Simulation summary

Formula & System & Theory & Remark & Result \\
\hline
hydroxylated α-cristobalite SiO$_{2}$(101) with 4.9 single silanols per nm² & etch step (*O)3Si(OH) + HF(g) + HF(g) → (*O)3SiF + HF(g) + H2O(g) (HF replacing OH, with a second HF as the proton's relay), cell area 1.63 nm² & HSE06-D3(BJ)//r2SCAN+rVV10 & r2SCAN+rVV10 missed its lab check on barriers & reaction barrier with respect to the adsorbed reactant 1.08 eV \\
(0001)-oriented beta-Si$_{3}$N$_{4}$ with surface concentrations of 6.0 NH$_{2}$/nm2 and 6.0 NH/nm2 & reaction B-N-H* + AlCl3 → B-N-AlCl2* + HCl (next cycle's ligand exchange; following N-H* + BCl3 → N-BCl2* + HCl and then N-BCl2* + NH3 → N-BCl(NH2)* + HCl and then N-BCl(NH2)* + NH3 → N-B(NH2)2* + HCl; the grafted B is bonded to one NH of the surface), simulation cell of area 1.50 nm² & r2SCAN+rVV10 & this method missed its lab check on barriers & ΔE‡ relative to the adsorbed reactants 0.81 eV; energy of the activated complex with the isolated reactants taken as zero -1.46 eV; activation barrier for the reverse reaction, starting from the adsorbed products 0.01 eV; overall barrier height including desorption, max(E$_{j}$ − E$_{i}$) over all states i and later states j 1.26 eV \\
Ge(100)-(2×1) slab fully H-capped at the dimers, one H per dimer atom & etch step (*Ge)GeBr3 + Br(g) → *Ge• + GeBr4(g) (Br• breaking the last Ge-Ge back bond; once the site has reacted with 2 HBr), cell area 1.28 nm² & HSE06-D3(BJ)//r2SCAN+rVV10 & this method missed its lab check on barriers; a barrierless path may exist; its electronic state is in doubt; semilocal DFT tends to lower or remove radicals' barriers & energy barrier from the start of the reaction path 0.36 eV; reverse activation barrier relative to the adsorbed products 0.93 eV \\
Si(100)-2×1 slab with the dangling bond of every dimer atom saturated by one H & reaction Si-H* + InCp → Si-In* + CpH (ligand exchange on a hydrogen-ended surface), simulation cell of area 1.18 nm² & rev-vdW-DF2//r2SCAN+rVV10 & not checked against measurements & ΔE‡ relative to the adsorbed reactants 1.08 eV; energy of the activated complex with the isolated reactants taken as zero 0.75 eV; activation barrier for the reverse reaction, starting from the adsorbed products 0.55 eV; overall barrier height including desorption, max(E$_{j}$ − E$_{i}$) over all states i and later states j 1.08 eV \\
(2×1) Si$_{0.5}$Ge$_{0.5}$(100) with one chlorine atom chemisorbed on each atom of the surface dimers & etch step H(g) → H (on the site's neighbour Si), with the surface's Si-Si parted (the first reaction of H• near the Ge-Si back bond of (*Ge)(*Si)(*SiCl)GeCl), near the site: one Si that starts bonded to Si at 2.35, Si at 2.37, Si at 2.38 and Ge at 2.41 Å, 1.22 nm² cell & HSE06-D3(BJ)//r2SCAN+rVV10 with a ωB97M-V cluster correction & r2SCAN+rVV10 missed its lab check on barriers; another bond may react more easily; one random arrangement of the alloy; semilocal DFT tends to lower or remove radicals' barriers; the saddle may be that of another motion & reaction barrier measured from the adsorbed initial state 0.09 eV; transition-state energy minus the sum of the isolated reactant energies 0.07 eV; reverse barrier 1.05 eV; overall energy barrier (largest rise from any state to a later one) 0.09 eV \\
(0001)-oriented 4H-SiC in which every outermost silicon atom carries one hydrogen atom & etch step (*C)3Si• + IF5(g) → (*C)3SiF + IF4(g) (the dangling bond taking F from IF5), in-plane cell area of 0.98 nm² & r2SCAN+rVV10 & this method missed its lab check on barriers; no saddle was found; on the hexagonally stacked one of this polytype's two terraces; semilocal DFT tends to lower or remove radicals' barriers & activation energy E$_{a}$ referenced to the path's starting point 0.00 eV; maximum energy increase from any state to any later state along the reaction path, counting desorption 0.32 eV \\
clean (10$\bar{1}$0) surface of InN & reaction Ga(CH3)3(g) → Ga(CH3)2* + CH3* (dissociative adsorption; Ga(CH3)2 goes to the N atom and CH3 to the In atom) at two top atoms that face each other across a trough (bare In and bare N), surface supercell of 1.61 nm² & rev-vdW-DF2//r2SCAN+rVV10 & r2SCAN+rVV10 missed its lab check on barriers & activation energy with respect to the adsorbed reactant 0.02 eV; ΔE‡ measured from the infinitely separated reactants -1.51 eV; reverse barrier 0.31 eV \\